Calculated properties

At the r2SCAN-D4//ωB97X-D3(BJ) level, the gas-phase dissociative electron attachment e⁻ + ReBr2 → ReBr + Br⁻ (remark: not checked against measurements; a ground state's spin is unsure) shows a thermochemical threshold Eth(0 K) of 0.83 eV.
According to rev-vdW-DF2, substitutional Cl on one Si site 3.0 Å below the Si-terminated NiSi2(111) surface has a height h of Cl above the top atoms of the bare surface of -3.36 Å, a Cl displacement from the ideal lattice site of 0.33 Å, a shortest Cl–Ni distance of 2.36 Å, a shortest Cl–Si distance of 2.66 Å, a Bader charge on Cl of -0.54 e and a maximum relaxation distance of any host atom of 0.19 Å.
According to transition-state theory on ωB97M-V//r2SCAN+rVV10, the reaction Mo(CO)6 → MoC6O6(NH2)* (in which the surface's Si-N bond parts, with what it took from the surface in brackets) at a full inhibitor layer of benzotriazole (bound by benzotriazole + NH2* → C6H4N3* + NH3; 3.4 per nm²), less one molecule per cell, on amorphous Si3N4 surface with 4.3 NH2 nm⁻² and 4.3 NH nm⁻² (1.16 nm² cell, gas at 10 Pa) (remark: not checked against measurements; from a constrained structure, not a true saddle; its edge-sharing tetrahedra may be unusually reactive; one patch of a glass that a learned potential made; the final products' energy is unknown; the slab has a lower form; with estimated vibrations) has a log10(net TOF / s⁻¹) at 150 °C, without competing reactions of -39.0, a log10(net TOF / s⁻¹) at 250 °C, without competing reactions of -31.6 and a log10(net TOF / s⁻¹) at 350 °C, without competing reactions of -26.6.
According to DD-PBE0 on HSE06 geometries, Mo on Hf's site in monoclinic HfO2 (P21/c) (charge +1, spin 1/2, about C1 symmetry, nucleus: Hf with 7 O at 2.04 to 2.23 Å, 3.41 Å from the atom with the most spin) (remark: hardly checked against measurements for such a metal; the isotropic part lacks core polarization) has an isotropic component of the ¹⁷⁷Hf hyperfine tensor of 23.9 MHz and a ¹⁷⁷Hf anisotropic hyperfine parameter b (A∥ = a + 2b) of 1.16 MHz.
At the RPBE//r2SCAN+rVV10 level, the removal of one surface atom as AlCl3(g) on hydroxylated α-phase Al2O3(0001) with 15.3 bridging OH per nm², after adsorbing 4.4 HCl per nm² (1.37 nm² cell) (remark: not checked against measurements; an upper bound) shows a removal energy at the easiest site found, with any ligands taken from the surface of 1.80 eV.
At the DD-PBE0 level, fluorine substituting for oxygen in amorphous indium gallium oxide with In:Ga = 1:1 (at an O site originally bonded to In at 2.05 Å, In at 2.06 Å, In at 2.09 Å, Fermi level at the conduction band minimum, against ½F2 and ½O2) (remark: a learned potential made the glass; not checked against measurements; one site in one model) shows a defect formation energy E^f[X^q] for q = +1 of -0.38 eV.
At the transition-state theory with Eckart tunneling on r2SCAN-D4//ωB97X-D3(BJ) level, the gas-phase reaction SiCl3(CH2CH2CH3) + SiF(OH)(OSiH3)2 → SiCl2(CH2CH2CH3)(OSiF(OSiH3)2) + HCl (second reactant: a molecular model of a silanol beside a fluoride; surface modeled: silica) (remark: not checked against measurements; part of the path wasn't followed, so the barrier may be higher) shows a decadic logarithm of the reaction rate constant in cm³ per molecule per second at 100 °C in the high-pressure limit of -26.2, a decadic logarithm of the reaction rate constant in cm³ per molecule per second at 200 °C in the high-pressure limit of -24.4, a decadic logarithm of the reaction rate constant in cm³ per molecule per second at 300 °C in the high-pressure limit of -23.2 and a decadic logarithm of the reaction rate constant in cm³ per molecule per second at 400 °C in the high-pressure limit of -22.3.
According to binary-encounter-Bethe (BEB) theory on Hartree-Fock orbitals with an ωB97M-V threshold, gaseous PH(tBu) (name: (tert-butyl)hydridophosphorus) (remark: not checked against measurements) has a 10 eV total electron ionisation (EI) cross-section of 0.229 Å², a 12 eV total electron ionisation (EI) cross-section of 0.787 Å², a 15 eV total electron ionisation (EI) cross-section of 2.16 Å², a 20 eV total electron ionisation (EI) cross-section of 5.42 Å², a 30 eV total electron ionisation (EI) cross-section of 10.2 Å² and a 50 eV total electron ionisation (EI) cross-section of 13.9 Å².
At the transition-state theory on optB88-vdW//r2SCAN+rVV10 level, the reaction [C2H3O2]* + Hf(MeCp)2Me2 → Me* + [C2H3O2]Hf(MeCp)2Me (Hf(MeCp)2Me2 = dimethylbis(methylcyclopentadienyl)hafnium) at a full inhibitor layer of acetic acid (bound by AcOH + OH* → C2H3O2* + H2O; 3.4 per nm²), less one molecule per cell, on a-SiO2 with an OH site density of 4.1 sites/nm² (1.45 nm² cell, gas at 10 Pa) (remark: not checked against measurements; from a constrained structure, not a true saddle; one patch of a glass that a learned potential made; the slab has a lower form; with estimated vibrations) shows a log10(net TOF / s⁻¹) at 150 °C, without competing reactions of -6.3, a log10(net TOF / s⁻¹) at 250 °C, without competing reactions of -5.7 and a log10(net TOF / s⁻¹) at 350 °C, without competing reactions of -5.3.
At the r2SCAN + T-matrix and Boltzmann transport level, copper at an interstitial site (Cu_i) in diamond cubic silicon (charge +1, no free-carrier scattering, 1e20 defects/cm³, 300 K, relaxation-time approximation) (remark: this method missed its lab check on dopants that give free carriers; rough, as an atom is too loosely held to be harmonic) shows a cut-off frequency below which phonon modes account for 50% of the lattice heat conduction of 3.0 THz and a cutoff phonon mean free path for 50% accumulation of κ_lat of 160 nm.
At the r2SCAN+rVV10 level, HfCl4 adsorbed on a full inhibitor layer of butanethiol (bound by BuSH → C4H9S* + ½ H2; 5.9 per nm²), less one molecule per cell, on bare molybdenum(110) (1.54 nm² cell) (remark: it binds more strongly between the inhibitors; the adsorbed precursor has a lower state, perhaps behind a barrier) shows a d(Hf_mol···H_inh), shortest of 2.82 Å, a Δz of the precursor's Hf from the undisturbed layer's top heavy atom, positive above it of 2.6 Å and a net Bader charge on the adsorbed molecule of -0.07 e.
According to r2SCAN on HSE06 geometries, substitutional copper on the silicon site (Cu_Si) in 4H-silicon carbide (4H polytype, charge -2, spin 1/2, on the hexagonal site of Si, about Cs symmetry, nucleus: C with 4 Si at 1.88 to 1.91 Å, 4.75 Å from the atom with the most spin, mean of 2 alike) (remark: in a test radical the isotropic part was over 25% off the all-electron value) has a carbon-13 contact hyperfine coupling of 13.4 MHz and a b(¹³C) (where A∥ = a + 2b) of 4.66 MHz.
According to ωB97X-D3(BJ), H + SiCl(CH3)3 → H2 + SiCl(CH2)(CH3)2 (abstraction, gas phase) has a ΔS‡ (298 K, 1 bar, doublet path, vs. separated reactants) of -86.8 J/(mol K) and a zero-point energy correction to the activation enthalpy from separated reactants (doublet pathway) of -6.0 kJ mol⁻¹.
At the HISS level, a missing silicon atom adjacent to a missing silicon atom (v_Si–v_Si) in zinc blende Si0.5Ge0.5 (an ordered alloy, net spin 1 μB at charge +1 and 0 μB at charge 0) (remark: the same atoms are lower as another defect; it has rearranged away from the named sites; the spin is unsure; may be a broken-symmetry spin state; such values missed their lab check) shows a vertical luminescence energy for conduction-band electron capture, initial defect charge +1 of 0.97 eV, a vertical optical ionization energy, electron to the conduction band, initial charge state 0 of 1.28 eV, a vertical photoluminescence energy for hole capture at charge 0 of 0.07 eV and a vertical photoionization energy for hole emission from charge state +1 of 0.38 eV.
According to PBEsol (partly with r2SCAN force constants) + T-matrix and Boltzmann transport, Nb on Sn's site in rutile SnO2 (P42/mnm) (charge +1, no free-carrier scattering, 1e20 defects/cm³, averaged over directions) (remark: the same calculation in r2SCAN missed its lab check on dopants that give free carriers; the defect's scattering is probably a little low; the change in the bonds probably reaches beyond the atoms calculated) has a loss of lattice thermal conductivity (LTC) at 300 K of 13 % and a Δ(1/κ) at 300 K of 4.0 m K/kW.
According to DD-PBE0 on HSE06 geometries, a missing nitrogen atom adjacent to a missing boron atom (v_N–v_B) in BN (boron nitride) (F-43m) (charge +2, spin 1, about C3v symmetry, nucleus: B with 4 N at 1.53 to 1.58 Å, 1.53 Å from the atom with the most spin, mean of 3 alike) (remark: the sign means little, as η is near 1) has a boron-11 quadrupole coupling constant (QCC) of 0.29 MHz.
According to r2SCAN on r2SCAN+rVV10 geometries, a surface Zn atom (bonded to 4 O, and to O of the adsorbate; 2.4 Å below the adsorbate-free surface's top heavy atom) beside the adsorbed product of the step O-AlCl2* + H2O → O-AlCl(OH)* + HCl (earlier: AlCl3 monomer binds at O-H and loses Cl as HCl) on amorphous InGaZnO4 with 6.9 OH per nm² (coverage 0.86 per nm²) (remark: one small patch, and a learned potential made the glass; the surface is metastable, as it has a lower form; the product may have lower forms) has a ground-state Bader charge of Zn of 1.35 e and a Zn Bader charge (core-hole state, incl. hole charge) of 1.96 e.
According to HSE06, substitutional chlorine on the phosphorus site (Cl_P) in zinc blende indium phosphide (F-43m) (in its lowest form at each charge) has a change in defect formation energy at -1.5% volumetric strain under hydrostatic deformation, charge state +2, Fermi level at the VBM of 103 meV, a change in defect formation energy at +1.5% volumetric strain under hydrostatic deformation, charge state +2, Fermi level at the VBM of -103 meV, a change in defect formation energy at -2% biaxial strain in the (001) plane for charge state +2, with the Fermi level at the VBM of 260 meV, a change in defect formation energy at +2% biaxial strain in the (001) plane for charge state +2, with the Fermi level at the VBM of 111 meV, a ΔEf (q = +2, EF = E_VBM) at -1% strain under uniaxial stress along [110] of 132 meV and a ΔEf (q = +2, EF = E_VBM) at +1% strain under uniaxial stress along [110] of 31 meV.
At the HSE06 level, substitutional nitrogen on the oxygen site (N_O) in ordered Hf0.5Zr0.5O2 (Pc) (polar orthorhombic phase, Hf and Zr in alternate (001) planes, charge +2, spin 1/2, on the O site with 2 Hf and 1 Zr at a mean 2.11 Å, about C1 symmetry, nucleus: O with 2 Hf at 2.12 to 2.28 Å and 2 Zr at 2.16 to 2.20 Å, 2.52 Å from the atom with the most spin) shows an isotropic hyperfine interaction with the oxygen-17 nucleus of -5.37 MHz, a ¹⁷O anisotropic HFCC A_aniso (A∥ = A_iso + 2A_aniso) of -2.48 MHz, a ¹⁷O quadrupole coupling constant of -1.51 MHz, an asymmetry parameter η of 0.62, a Voronoi atomic spin population ρ of 0.012 electrons and a s-orbital spin population in the atom's PAW sphere of 0.001 electrons.
According to r2SCAN with semicore states, a Zn atom (bonded to 5 O at 1.90 to 2.19 Å) in amorphous InGaZnO_x (In/Ga/Zn molar ratio 1/3/6) (defect-free, quenched sample 3) (remark: such values missed their lab check; a learned potential made the glass) has a C_Q (e²qQ/h) of ⁶⁷Zn of 26.6 MHz.
According to LAK, NiAs-type platinum monobismuthide (P63/mmc) (remark: not checked against measurements) has a resistivity–mean free path product for transport along a, constant-λ approximation of 9.13 ×10⁻¹⁶ Ω m², a ρ₀λ product along c (constant mean free path approximation) of 12.3 ×10⁻¹⁶ Ω m² and a directionally averaged resistivity–mean free path product, constant-λ approximation of 9.98 ×10⁻¹⁶ Ω m².
According to r2SCAN, an unsupported Ø 1.84 nm nanowire with [100] axial orientation, made of RuAl (ruthenium aluminide) (Pm-3m) (60 atoms per repeat, as Al30Ru30, 300 K, current along the wire) (remark: not checked against measurements; magnetic here, unlike the bulk, perhaps spuriously; functionals differ widely on its moments; the k-mesh may miscount a channel) has a Sharvin conductance of 32.8 G₀, a G_ballistic/A of 0.951 ×10¹⁵ S/m², a ratio of ballistic conductance per cross-sectional area to that of the bulk of 0.750, a conductivity normalised by its bulk value at the same constant τ of 0.566 and a percentage of ballistic conductance from the spin channel that dominates transport of 50 %.
According to DD-PBE0 on r2SCAN geometries, an added La atom in a-SiN:H (H content 20 at.%) (charge +1, mean over cells) (remark: not checked against measurements; the glass is a bond-switching model; a lower path may be missing; the guest binds to a flaw of the glass in some cells) has an effective migration barrier over 10 Å, measured from the lowest site of 5.39 eV.
At the PBEsol level, Al_N in the TiN(001)/m-HfO2(010)/TiN(001) stack with 7.5 excess O per nm² (in the electrode's outer plane at interface 1, at a site bonded to 5 Ti, 9.4×10¹³ per cm²) (remark: one site in one model; the defect moves or rebonds away from this site; includes another atom's leaving its site; includes a wider rearrangement of the stack; not checked against measurements) shows a formation energy at the electrode's Fermi level (against fcc Al and N2 molecules) of -3.23 eV.